First-principles data

Within RPBE at r2SCAN's lattice, substitutional C on the O site neighboring substitutional Sc on the Hf site in monoclinic HfO$_{2}$ (P2$_{1}$/c, #14) (C1-symmetric defect at the 3-fold O site, q = +1) (remark: the ground state's spin is unsure) is found to have a carbon–oxygen bond distance in the defect center of 1.320 Å.
A Cl atom (bonded to Si of the surface) of reacted SnCl4 (split into Cl3Sn (on Si) and Cl (on Si)) on Si(100)-(2×1), with one OH and one H on each dimer, and every OH on the same side of the row (coverage 0.85 per nm²) was studied in PBEsol ΔSCF on r2SCAN+rVV10 geometries (remark: not checked against measurements; the surface is metastable, as it has a lower form; other products may be lower), where its Cl 2p3/2 core-level shift (CLS) from the line of Cl bound to Sn in gas-phase SnCl$_{4}$ equals -2.60 eV.
Within scalar-relativistic ωB97M-V, the Os–Ir pair (neutral atoms, isolated) (pair energy minus the sum of the isolated-atom energies, lowest state found) (remark: not checked against measurements) is found to have an interatomic potential energy U(r) at r = 1 Å of 300.1 eV.
the loss of one H atom from adsorbed HCHO to the Ru(0001) surface, leaving HCO* and H*, at a C$_{2}$H$_{5}$ precoverage of 5.9 per nm² (surface cell area 1.02 nm²) was studied in harmonic transition-state theory on rev-vdW-DF2 (remark: this method missed its lab check on clean surfaces' barriers; any barrier to entering the layer is left out), where its log10 γ (reaction probability per gas-phase collision with the surface, no blocking by the layer, 300 °C) equals 0.0.
Within RPBE//rev-vdW-DF2, Ni(CH$_{2}$CHCH$_{2}$)$_{2}$/Cl-covered δ-Ni$_{2}$Si(100) (b < a < c, Ni-terminated, 5.7 Cl/nm²) (surface cell area 1.05 nm²) (remark: the same calculation in rev-vdW-DF2 missed its lab check on clean surfaces; it binds differently on the clean surface) is found to have a shift in adsorption energy vs. the clean surface (positive if weaker) of 1.95 eV.
Within DD-RSH-CAM, K in an interstitial position in Al$_{7}$BN$_{8}$ (Cm, #8) (alloy with ordered site occupancies) (remark: a lower state may be missing; the carriers may be the host's own; a further charge may be stable; this method missed its lab check) is found to have a highest stable charge state of 1 e.
Fe migration by the interstitial mechanism in alpha-quartz GeO2 (P3121) (path: the lowest for long-range travel along one line, charge +3) was studied in PBEsol (remark: not checked against measurements), where its activation energy for migration equals 0.40 eV and its migration volume ΔV$_{m}$ = ∂E$_{m}$/∂P equals 3.5 Å3.
Within PBEsol, in-plane diffusion of Mn in the Σ3 (112)/[1$\bar{1}$0] symmetric tilt GB of BCC Mo (remark: the same calculation in r2SCAN missed its lab check) is found to have an energy of substitutional Mn relative to the lowest-energy Mn configuration there of 0.00 eV, an energy of the Mn–vacancy pair on the Mo lattice sites above the Mn ground-state configuration there of 2.70 eV and a ΔE of the Mn interstitial or interstitialcy vs. the most stable Mn configuration there of 2.97 eV.
Within r²SCAN, a Zn atom (bonded to 5 O; 2.48 Å from the defect) at two interstitial H from a split H2 (charge 0; as one H on metal and a hydroxyl; the metals nearest to either H are Zn at 1.6 Å, Zn at 2.4 Å, Zn at 2.4 Å, Zn at 2.5 Å and In at 2.6 Å) in amorphous In-Zn oxide (In:Zn = 1:2) (remark: such values missed their lab check; a learned potential made the glass) is found to have a ⁶⁷Zn NQCC (C_Q) of 22.0 MHz and an electric field gradient asymmetry parameter of 0.60.
Within transition-state theory on PBEsol with r2SCAN+rVV10's prefactor, a single Co adatom on Ta(110) with Pt in a quarter of its top layer (remark: not checked against measurements; may be too low, as the atom has already sunk at this saddle; the added element's arrangement is assumed; the prefactor is assumed, and may be tenfold off) is found to have a k$_{ex}$ per path, adatom ↔ surface atom (T = 25 °C) of 45 s⁻¹, a k$_{ex}$ per path, adatom ↔ surface atom (T = 100 °C) of 7600 s⁻¹, a k$_{ex}$ per path, adatom ↔ surface atom (T = 250 °C) of 2.6e+06 s⁻¹ and a k$_{ex}$ per path, adatom ↔ surface atom (T = 400 °C) of 6.7e+07 s⁻¹.
Within r²SCAN, interstitial Co in Si-rich a-SiN:H (13 at.% H) (defect charge 0, ensemble average over cells) (remark: the glass is a bond-switching model; charge or spin leaves the guest in some cells; an electronic state is unsure) is found to have a total magnetic moment at the transition state of migration of 1 μB, a nearest-neighbor distance of Co at the transition state of migration of 1.76 Å and an elastic strain energy of the glass network at the migration transition state of 2.64 eV.
A surface O atom (bonded to H and 2 La; accepting an H bond from O; 0.2 Å above the adsorbate-free surface's top heavy atom) beside intact adsorbed HCOOH on (0001) face of hexagonal-phase La$_{2}$O$_{3}$ after hydroxylation, with OH at an areal density of 10.0 nm⁻² (areal coverage of 0.83 per square nanometer) was studied in HSE06 ΔSCF on r2SCAN+rVV10 geometries (remark: its lab check passed, but had no case like this; one of several forms of this termination; the surface is metastable, as it has a lower form; the substrate's O line converged slowly; at best metastable, as a reacted form is lower; a bond of the surface opens; a little less sure, as it converged slowly), where its O 1s CLS relative to the substrate component equals 2.52 eV.
The etch step (*N)3Si(NH2) + HF(g) + HF(g) → (*N)3SiF + HF(g) + NH3(g) (HF replacing NH2, with a second HF as the proton's relay) on β-Si$_{3}$N$_{4}$(10$\bar{1}$0) with surface group densities of 4.5 nm⁻² for NH$_{2}$ and 4.5 nm⁻² for NH (1.32 nm² surface cell) was studied in r2SCAN+rVV10 (remark: not checked against measurements), where its energy of the separated products relative to the separated reactants equals -1.13 eV, its final-state energy relative to the separated reactants (products still adsorbed) equals -1.96 eV and its total desorption energy of the two gaseous products equals 0.83 eV.
The etch step (*Ge)2(*GeF)GeF + F(g) → (*Ge)(*GeF)GeF2 + *Ge• (F• breaking the Ge-Ge back bond) on Ge(100)-(2×1), with one F on each dimer atom (1.28 nm² cell) was studied in r2SCAN+rVV10 (remark: a structure isn't fully relaxed; its electronic state is in doubt), where its ΔE$_{ZPE}$ for the reaction, from isolated reactants to product equals 0.04 eV.
Within PBEsol on HSE06 geometries, substitutional F on the C site neighboring substitutional Sc on the Si site in 4H-CSi (4H polytype, charge +1, spin 1/2, on the hexagonal site of C and the quasi-cubic site of Si, about Cs symmetry, nucleus: Si with 4 C at 1.87 to 1.90 Å, 2.92 Å from the atom with the most spin, mean of 2 alike) (remark: the isotropic part lacks core polarization) is found to have an isotropic HFCC of ²⁹Si of -29.8 MHz and a ²⁹Si anisotropic hyperfine parameter b (with A∥ = a + 2b) of -1.97 MHz.
Within rev-vdW-DF2, CHOH on Rh(111) with 1.3 hfac nm⁻² preadsorbed (1.57 nm² cell, hfac: hexafluoroacetylacetonate) is found to have a shortest C-Rh distance (adsorbate C, surface Rh) of 2.02 Å, a shortest O-Rh distance (adsorbate O, surface Rh) of 2.19 Å, a C–H bond distance in the adsorbate of 1.10 Å, a C–O bond distance in the adsorbate of 1.43 Å and an O–H bond distance in the adsorbate of 1.00 Å.
Substitutional Hf on the Al site neighboring substitutional Y on the Al site in AlN (charge -1, spin 1, about Cs symmetry, nucleus: Y with 5 N at 2.18 to 2.97 Å, part of the defect, 2.92 Å from the atom with the most spin) was studied in HSE06 (remark: hardly checked against measurements for such a metal; the orbital term is left out, and may be large; the isotropic part lacks core polarization), where its smallest-magnitude principal value of the ⁸⁹Y hyperfine tensor equals -12.8 MHz, its ⁸⁹Y HFC principal value (middle in magnitude) equals -13.6 MHz and its largest-magnitude principal value of the ⁸⁹Y hyperfine tensor equals -23.7 MHz.
A surface Pt atom (bonded to 9 Pt, and to Si of the adsorbate; 0.1 Å above the adsorbate-free surface's top heavy atom) beside the adsorbed product of the step SiH4 → SiH3* + H* on clean (111) surface of platinum (areal coverage of 0.94 per square nanometer) was studied in r2SCAN+rVV10 (remark: the program warned about the relaxation's electronic state; the product may have lower forms), where its Pt-Pt bond length (min) equals 2.76 Å, its max. Pt-Pt bond distance equals 2.88 Å and its Pt–Si bond length to the adsorbate equals 2.31 Å.
Within optB88-vdW//rev-vdW-DF2, SiH$_{2}$I on Cl-precovered (7.2 Cl/nm²) Ru/Si-terminated CsCl-type RuSi(110) (surface cell area 0.97 nm²) (remark: the same calculation in rev-vdW-DF2 missed its lab check on clean surfaces; the surface itself rearranges; the layer rearranges into a higher form than its reference, and a lower one may exist) is found to have a formation energy (gas-phase references: SiH$_{4}$, HI, H$_{2}$) of -1.53 eV and a shift in adsorption energy vs. the clean surface (positive if weaker) of 0.74 eV.
Within rev-vdW-DF2//r2SCAN+rVV10, the etch step HCl(g) → Cl (on 1 Ga) + H (on 1 O) (HCl splitting its H-Cl bond, starting over Ga and O) on fluorinated beta-phase Ga$_{2}$O$_{3}$(010) carrying 2.9 on-top F and 8.7 bridging F per nm² (1.37 nm² surface cell) (remark: not checked against measurements; the surface is metastable, as it has a lower form) is found to have an adsorption energy of the pre-reaction complex (negative if exothermic) of -0.62 eV, a reaction energy ΔE$_{r}$ (product relative to isolated reactants) of -0.55 eV and an energy change for the same dissociation from isolated reactants to the lowest-energy product found, in any bonding arrangement of -0.90 eV.
A Ga atom (neighbours O at 1.82, 1.82, 1.84 and 1.89 Å; nearest metal Ga at 3.03 Å) in amorphous gallium-zinc oxide (1:1 Ga:Zn) (quenched sample no. 5, free of defects) was studied in r²SCAN (remark: not checked against measurements; a learned potential made the glass), where its initial-state Ga 1s core-level shift (CLS) from the mean Ga binding energy in the defect-free film equals 0.05 eV.
Au on Al's site in ScAl7N8 (Cm) (an ordered alloy, on the 2a site with 4 N neighbours at a mean 1.91 Å) was studied in r²SCAN (remark: this charge state isn't settled), where its minimum Au–N interatomic distance in charge state +2 equals 2.08 Å, its Au dopant offset from the lattice site at q = +2 equals 0.31 Å, its minimum Au–N interatomic distance in charge state 0 equals 2.13 Å and its Au dopant offset from the lattice site at q = 0 equals 0.20 Å.
Substitutional Be on the In site neighboring P on the In site in InP (charge -1, Cs symmetry, local vibrational mode: the 6th highest of 13 found about its light atoms) was studied in r²SCAN (remark: further local modes may be missing; the cell may be too small; may lie within the host's longitudinal optical band), where its kinetic energy distribution (KED) fraction for the P atom in the defect equals 0.30, its kinetic-energy fraction of the mode carried by the higher-contributing of 2 P atoms 2.32 Å from the defect's P equals 0.24, its fraction of the mode's kinetic energy on a P atom 2.32 Å from the defect P (smaller fraction of 2 such atoms) equals 0.23, its fractional contribution to the mode kinetic energy from a P neighbour 2.24 Å away from the Be of the defect equals 0.03 and its vibration angle of the defect's P atom from a ⟨100⟩ direction equals 5 degrees.
Within optB88-vdW on rev-vdW-DF2 geometries, an ordered monolayer of the carboxylic acid C19H38O2 (R-COOH → RCOO* + H*, R = octadecyl, H* on a surface anion) on bare rutile TiO$_{2}$(110) (molecular coverage 2.61 nm⁻², 1 per periodic cell) (remark: this kind of calculation missed its lab check; sensitive to the slab's thickness; such changes were mostly too negative) is found to have a Φ$_{coated}$ − Φ$_{uncoated}$ (step in E$_{vac}$ at zero band bending) of -1.42 eV.
Within transition-state theory with Eckart tunneling on PBE0-D3(BJ)//ωB97X-D3(BJ), the gas-phase formation of AlH$_{2}$(CH$_{3}$) and Si(CH$_{3}$)$_{4}$ from AlH(CH$_{3}$)$_{2}$ and SiH(CH$_{3}$)$_{3}$ via ligand exchange (remark: not checked against measurements) is found to have a log10 k$_{HPL}$ at 100 °C (k in cm³/molecule/s) of -26.7, a log10 k$_{HPL}$ at 200 °C (k in cm³/molecule/s) of -24.3, a log10 k$_{HPL}$ at 300 °C (k in cm³/molecule/s) of -22.6 and a log10 k$_{HPL}$ at 400 °C (k in cm³/molecule/s) of -21.4.
Within harmonic transition-state theory on RPBE//rev-vdW-DF2, breakdown of CHC(O)CO already adsorbed on iridium (100) into CHCO* and CO* is found to have a log10 of the forward rate constant in s⁻¹ at 200 °C of 12.6, a log10 of the forward rate constant in s⁻¹ at 300 °C of 12.7, a log10 of the forward rate constant in s⁻¹ at 400 °C of 12.8 and a lg(k$_{rev}$/s⁻¹) at 300 °C, site-normalised, unit coverages of -3.2.
polar orthorhombic (Pca21) Hf0.5Zr0.5O2 with Ti on 12.5% of the cation sites (clamped to the polar phase's (001) plane at 0% biaxial strain, in its own lowest orientation, one quasi-random Hf14Zr14Ti4O64 cell) was studied in HSE06 on r2SCAN+rVV10 geometries (remark: not checked against measurements), where its highest occupied state relative to that of the polar Pca2_1 film (anion alignment) equals 0.00 eV and its conduction-band offset relative to the polar Pca21 film (anion-aligned) equals 0.00 eV.
Within ωB97M-V//ωB97X-D3(BJ), the gas-phase proton-transfer reaction YCl$_{3}$ + CH$_{3}$OH → Y(CH$_{3}$O)Cl$_{2}$ + HCl (remark: this method missed its lab check on transition metals' reaction enthalpies) is found to have a ΔH$_{r}$(T = 298 K) of 28.7 kJ/mol, a ΔG of reaction at 100 °C and 1 bar of 29.2 kJ/mol, a ΔG of reaction at 200 °C and 1 bar of 29.7 kJ/mol, a ΔG of reaction at 300 °C and 1 bar of 30.1 kJ/mol and a ΔG of reaction at 400 °C and 1 bar of 30.4 kJ/mol.
Within transition-state theory on r2SCAN+rVV10, a single Au adatom at a close-packed step of Au(100) (remark: this method missed its lab check on barriers) is found to have a hop frequency per pathway along the bottom of the step at 25 °C of 87000 s⁻¹, a hop frequency per pathway along the bottom of the step at 100 °C of 2.7e+06 s⁻¹, a hop frequency per pathway along the bottom of the step at 250 °C of 1.4e+08 s⁻¹ and a hop frequency per pathway along the bottom of the step at 400 °C of 1.3e+09 s⁻¹.
An O atom (neighbours Ga at 1.89 Å (which has 3 O), Ga at 1.89 Å (4 O), Zn at 1.95 Å (4 O); 3.06 Å from the defect) at an O vacancy (charge 0; the missing O was bonded to 3 Ga; nearest metals Ga at 1.3 Å, Ga at 1.8 Å, Ga at 2.9 Å, Zn at 3.4 Å and Ga at 3.5 Å) in amorphous gallium-zinc oxide (2:1 Ga:Zn) (spectrum broadened by 1 eV, photon energies calibrated using the experimental ZnO peak) was studied in LAK with a full core hole on r2SCAN geometries (remark: such values missed their lab check; a learned potential made the glass; includes a lasting rearrangement of the glass), where its onset energy of the oxygen K-edge NEXAFS spectrum at the 0.25 Mb level equals 532.53 eV, its O K-edge XAS centroid (528–548 eV) equals 538.88 eV, its E$_{peak}$ (O K-edge XAS, peak 1 of 4) equals 534.1 eV, its absorption peak position E$_{peak}$ at the O K edge (peak 2 of 4) equals 539.0 eV, its position of the 3rd of 4 oxygen K-edge X-ray absorption peaks equals 543.9 eV and its X-ray absorption peak energy E$_{p}$ (O K edge, 4th of 4 peaks) equals 546.3 eV.
Within DD-PBE0 on HSE06 geometries, substitutional Si on the Zr site neighboring a vacancy on the O sublattice in monoclinic O$_{2}$Zr (defect charge -1, S = 1/2, O position (3 × Zr, d$_{avg}$ = 2.09 Å), ~C1 point symmetry) is found to have a sum of O atomic spin populations of 0.25 electrons, a sum of Si atomic spin populations of 0.48 electrons and a sum of Zr atomic spin populations of 0.27 electrons.
The reaction Hf* + 4 F* + 3 Htfac(g) → Hf vacancy + HfF(tfac)3(g) + 3 HF(g) (tfac = trifluoroacetylacetonate) at a top Hf atom (originally bonded to 6 F; already out on the surface, 6.3 Å from its lattice site) on F-terminated m-HfO$_{2}$($\bar{1}$11) (18.3 F nm⁻²) (rebuilt surface geometry, in-plane cell area 1.31 nm²) was studied in HSE06-D3(BJ)//r2SCAN+rVV10 (remark: r2SCAN+rVV10 missed its lab check on which materials etch; the surface has many rebuilt forms, and lower ones may exist; the surface is metastable, as it has a lower form), where its ΔE$_{rxn}$ per atom removed (overall reaction) equals 2.09 eV.